Relaxed structures from a DFT study of these cases:
- a layer of atomic F on the Si-terminated hexagonal MoSi2(10-11) surface; 9.8 F atoms/nm²
- subsurface interstitial F under the Si-terminated hexagonal MoSi2(10-11) surface
- inward diffusion of F at the Si-terminated hexagonal MoSi2(10-11) surface
- outward diffusion of F at the Si-terminated hexagonal MoSi2(10-11) surface
- the transition state for diffusion of F into the Si-terminated hexagonal MoSi2(10-11) surface

They can include metastable forms, forms that only their symmetry keeps from distorting, and reference structures, such as a clean host or a free molecule. Many lattices were held, and may come from another functional. Learned potentials proposed many of the starting structures, and made any amorphous part.

A slab (7 F, 18 Mo and 40 Si atoms), relaxed in rev-vdW-DF2 with the first 18 atoms held:
65
Lattice="8.0505 0 0 -2.6412 8.8361 0 0 0 23.8" pbc="T T F"
Si 4.406 2.539 5.5
Si 6.859 3.272 5.518
Si 3.085 6.957 5.5
Si 5.538 7.69 5.518
Si 1.932 0.578 6.096
Si 0.611 4.996 6.096
Mo 4.406 0.114 6.648
Si 6.879 0.835 6.639
Mo 3.085 4.532 6.648
Si 5.559 5.253 6.639
Mo 0.622 2.592 7.217
Mo -0.699 7.01 7.217
Si 3.085 2.107 7.795
Mo 5.548 2.862 7.786
Si 1.764 6.525 7.795
Mo 4.228 7.28 7.786
Si 0.632 0.189 8.338
Si -0.689 4.607 8.338
Si 5.493 0.468 8.899
Si 1.746 4.179 8.861
Si 4.183 4.895 8.892
Si 0.423 8.592 8.872
Si 7.297 2.171 9.496
Si 5.994 6.617 9.511
Si 4.207 2.437 10.041
Si 2.887 6.859 10.043
Mo 1.718 1.718 10.07
Mo 0.408 6.139 10.066
Mo 5.974 4.205 10.635
Mo 4.659 8.628 10.633
Mo 4.188 0.037 11.17
Si 0.374 3.699 11.188
Mo 2.846 4.462 11.164
Si -0.895 8.147 11.266
Si 5.966 1.797 11.785
Si 4.638 6.212 11.757
Si 0.358 1.353 12.329
Si -0.961 5.778 12.28
Si 2.806 2.051 12.361
Si 1.488 6.533 12.395
Si 4.603 3.783 12.943
Si 3.25 8.218 13.007
Si 1.491 4.036 13.393
Mo -2.255 7.742 13.421
Mo -0.986 3.333 13.524
Si 0.299 8.444 13.688
Mo 4.619 1.466 14.007
Mo 3.326 5.736 14.036
Mo 1.477 1.694 14.528
Mo 0.127 6.013 14.543
Si 7.131 0.959 14.627
Si 5.773 5.366 14.556
Si 3.207 3.365 15.095
Si 4.036 7.66 15.407
Si 0.428 3.74 15.741
Si 5.703 2.856 15.878
Si -1.191 7.518 15.901
Si 1.751 6.452 16.298
F 1.763 0.284 16.369
F 5.383 4.155 16.849
F 6.048 1.803 17.071
F 1.727 7.867 17.12
F -2.052 7.138 17.241
F 0.057 3.541 17.315
F 2.268 5.468 17.481

A slab (7 F, 18 Mo and 40 Si atoms), relaxed in rev-vdW-DF2 with the first 18 atoms held:
65
Lattice="8.0505 0 0 -2.6412 8.8361 0 0 0 23.8" pbc="T T F"
Si 4.406 2.539 5.5
Si 6.859 3.272 5.518
Si 3.085 6.957 5.5
Si 5.538 7.69 5.518
Si 1.932 0.578 6.096
Si 0.611 4.996 6.096
Mo 4.406 0.114 6.648
Si 6.879 0.835 6.639
Mo 3.085 4.532 6.648
Si 5.559 5.253 6.639
Mo 0.622 2.592 7.217
Mo -0.699 7.01 7.217
Si 3.085 2.107 7.795
Mo 5.548 2.862 7.786
Si 1.764 6.525 7.795
Mo 4.228 7.28 7.786
Si 0.632 0.189 8.338
Si -0.689 4.607 8.338
Si 5.49 0.472 8.896
Si 1.748 4.176 8.866
Si 4.183 4.899 8.893
Si 0.417 8.59 8.865
Si 7.293 2.172 9.508
Si 5.982 6.611 9.534
Si 4.195 2.443 10.042
Si 2.887 6.84 10.044
Mo 1.714 1.708 10.074
Mo 0.404 6.136 10.076
Mo 5.976 4.209 10.615
Mo 4.643 8.616 10.628
Mo 4.161 0.04 11.143
Si 0.384 3.701 11.184
Mo 2.854 4.453 11.165
Si -0.914 8.135 11.274
Si 5.938 1.801 11.768
Si 4.633 6.17 11.816
Si 0.323 1.315 12.379
Si 2.789 2.082 12.385
Si -1.025 5.774 12.381
Si 1.443 6.543 12.404
Si 3.268 8.231 12.836
Si 4.633 3.845 13.057
Mo -0.96 3.346 13.345
Si 1.483 4.06 13.409
Mo -2.265 7.764 13.418
Si 0.258 8.443 13.671
Mo 4.613 1.419 13.971
Mo 3.264 5.776 13.994
Mo 1.372 1.727 14.579
Mo 0.114 5.999 14.617
Si 3.256 3.292 15.073
Si 3.806 8.152 15.089
Si 6.927 1.647 15.245
Si 6.17 4.751 15.345
F 4.722 5.648 15.737
Si -1.341 7.602 15.847
Si 0.695 3.84 15.891
Si 1.767 6.942 16.205
F 1.737 0.369 16.307
Si 5.272 2.816 16.39
F 1.559 8.338 17.031
F -2.045 7.302 17.28
F 2.397 6.007 17.381
F 0.471 3.646 17.491
F 4.826 2.503 17.914

A slab (7 F, 18 Mo and 40 Si atoms), relaxed in rev-vdW-DF2 with the first 18 atoms held:
65
Lattice="8.0505 0 0 -2.6412 8.8361 0 0 0 23.8" pbc="T T F"
Si 4.406 2.539 5.5
Si 6.859 3.272 5.518
Si 3.085 6.957 5.5
Si 5.538 7.69 5.518
Si 1.932 0.578 6.096
Si 0.611 4.996 6.096
Mo 4.406 0.114 6.648
Si 6.879 0.835 6.639
Mo 3.085 4.532 6.648
Si 5.559 5.253 6.639
Mo 0.622 2.592 7.217
Mo -0.699 7.01 7.217
Si 3.085 2.107 7.795
Mo 5.548 2.862 7.786
Si 1.764 6.525 7.795
Mo 4.228 7.28 7.786
Si 0.632 0.189 8.338
Si -0.689 4.607 8.338
Si 1.777 4.186 8.841
Si 5.495 0.464 8.9
Si 4.191 4.901 8.894
Si 0.422 8.599 8.865
Si 5.979 6.615 9.509
Si 7.277 2.159 9.552
Si 4.178 2.441 10.029
Mo 0.417 6.146 10.037
Mo 1.716 1.714 10.089
Si 2.897 6.862 10.061
Mo 5.947 4.212 10.626
Mo 4.643 8.635 10.66
Si 0.428 3.807 10.974
Mo 2.842 4.46 11.217
Si -0.897 8.038 11.224
Mo 1.512 8.828 11.176
Si 5.818 1.762 11.755
Si 4.653 6.191 11.773
Si -0.943 5.698 12.345
Si 0.615 1.132 12.375
Si 2.878 2.108 12.421
Si 1.526 6.51 12.416
F -0.564 2.564 12.666
Si 4.812 3.759 13.042
Si 3.314 8.265 13.048
Mo -2.252 7.696 13.396
Si 1.616 4.03 13.557
Si 0.261 8.397 13.605
Mo 4.676 1.417 14.058
Mo 3.376 5.804 14.074
Mo 1.619 1.646 14.605
Mo -0.859 3.376 14.606
Mo 0.182 5.977 14.606
Si 5.749 5.416 14.696
Si 7.168 0.749 14.839
Si 3.325 3.433 15.321
Si 4.636 7.438 15.817
Si 1.986 7.092 15.942
F 1.9 8.789 16.077
Si 5.458 2.994 16.22
Si 0.882 3.664 16.203
F 1.806 0.178 16.434
Si -1.084 7.316 16.371
F 2.146 6.732 17.517
F 5.486 2.331 17.694
F 0.978 3.701 17.813
F -0.861 6.961 17.934

A slab (7 F, 18 Mo and 40 Si atoms), relaxed in rev-vdW-DF2 with the first 18 atoms held:
65
Lattice="8.0505 0 0 -2.6412 8.8361 0 0 0 23.8" pbc="T T F"
Si 4.406 2.539 5.5
Si 6.859 3.272 5.518
Si 3.085 6.957 5.5
Si 5.538 7.69 5.518
Si 1.932 0.578 6.096
Si 0.611 4.996 6.096
Mo 4.406 0.114 6.648
Si 6.879 0.835 6.639
Mo 3.085 4.532 6.648
Si 5.559 5.253 6.639
Mo 0.622 2.592 7.217
Mo -0.699 7.01 7.217
Si 3.085 2.107 7.795
Mo 5.548 2.862 7.786
Si 1.764 6.525 7.795
Mo 4.228 7.28 7.786
Si 0.632 0.189 8.338
Si -0.689 4.607 8.338
Si 1.778 4.187 8.838
Si 5.493 0.463 8.903
Si 4.191 4.906 8.895
Si 0.421 8.596 8.868
Si 5.981 6.62 9.516
Si 7.276 2.157 9.552
Si 4.175 2.443 10.026
Mo 0.418 6.148 10.039
Mo 1.714 1.713 10.083
Si 2.896 6.862 10.066
Mo 5.947 4.215 10.622
Mo 4.643 8.632 10.658
Si 0.426 3.809 10.966
Mo 2.834 4.464 11.216
Si -0.887 8.03 11.245
Mo 1.514 8.829 11.179
Si 5.812 1.767 11.743
Si 4.652 6.196 11.78
Si 0.62 1.11 12.375
Si 2.864 2.112 12.399
Si -0.951 5.689 12.358
Si 1.52 6.513 12.434
F -0.525 2.552 12.644
Si 4.819 3.777 13.034
Si 3.301 8.265 13.074
Mo -2.254 7.693 13.406
Si 1.629 4.034 13.556
Si 0.302 8.387 13.694
Mo 4.668 1.465 14.019
Mo 3.385 5.796 14.092
Mo 1.627 1.64 14.606
Mo -0.859 3.382 14.551
Mo 0.179 5.953 14.624
Si 5.749 5.413 14.721
Si 7.089 0.754 14.863
Si 3.339 3.4 15.294
Si 4.629 7.44 15.829
Si 1.993 6.854 16.121
Si 5.484 2.913 16.172
Si 0.845 3.597 16.195
F 1.789 0.185 16.427
Si -1.081 7.319 16.374
F 1.876 8.43 16.584
F 2.252 6.14 17.559
F 5.554 2.405 17.703
F 0.868 3.552 17.804
F -0.84 6.984 17.941

A slab (7 F, 18 Mo and 40 Si atoms), relaxed in rev-vdW-DF2 with the first 18 atoms held:
65
Lattice="8.0505 0 0 -2.6412 8.8361 0 0 0 23.8" pbc="T T F"
Si 4.406 2.539 5.5
Si 6.859 3.272 5.518
Si 3.085 6.957 5.5
Si 5.538 7.69 5.518
Si 1.932 0.578 6.096
Si 0.611 4.996 6.096
Mo 4.406 0.114 6.648
Si 6.879 0.835 6.639
Mo 3.085 4.532 6.648
Si 5.559 5.253 6.639
Mo 0.622 2.592 7.217
Mo -0.699 7.01 7.217
Si 3.085 2.107 7.795
Mo 5.548 2.862 7.786
Si 1.764 6.525 7.795
Mo 4.228 7.28 7.786
Si 0.632 0.189 8.338
Si -0.689 4.607 8.338
Si 5.498 0.466 8.902
Si 1.742 4.18 8.866
Si 4.188 4.897 8.885
Si 0.433 8.588 8.867
Si 7.294 2.175 9.501
Si 6.005 6.623 9.5
Mo 0.432 6.152 10.047
Si 2.902 6.851 10.046
Mo 1.708 1.712 10.081
Si 4.198 2.43 10.054
Mo 6 4.219 10.561
Mo 4.657 8.625 10.651
Mo 4.183 -0.001 11.168
Si 0.388 3.699 11.177
Mo 2.855 4.459 11.198
Si -0.906 8.184 11.246
Si 5.907 1.73 11.787
Si 4.666 6.217 11.759
Si -0.833 5.969 12.263
Si 0.281 1.332 12.391
Si 2.74 1.932 12.367
Si 1.595 6.511 12.424
F 6.046 4.079 12.817
Si 4.268 3.723 13.132
Si 3.279 8.212 13.065
Mo -2.252 7.712 13.409
Si 1.52 4.054 13.453
Si 0.308 8.373 13.72
Mo 4.632 1.449 13.966
Mo 3.406 5.796 14.13
Mo -0.728 3.046 14.259
Mo 1.449 1.621 14.568
Mo 0.188 5.967 14.625
Si 6.964 0.646 14.897
Si 5.826 5.427 15.005
Si 3.22 3.32 15.355
Si 5.55 2.931 15.941
Si 4.603 7.39 15.878
Si 0.699 3.857 16.074
Si 1.959 6.708 16.216
F 1.755 0.221 16.349
Si -1.051 7.319 16.337
F 1.846 8.238 16.792
F 5.702 2.627 17.523
F 2.324 5.921 17.593
F 0.532 3.624 17.663
F -0.838 7.109 17.929
